Calculated properties

| Formula | Space group | Functional | Mean electron effective mass [m_e] |
|---|---|---|---|
| C2H3N3OS | P-1 | r²SCAN+rVV10 | 4.80 |
| La3Ga5O12 (lanthanum gallium garnet) | Ia-3d | r2SCAN meta-GGA | 0.36 |
| Fe2O(CO3)2 | C2/c | r²SCAN+U+rVV10 | 19.00 |
| Rb2PbPuS4 | P2/m | r²SCAN+rVV10 | 8.80 |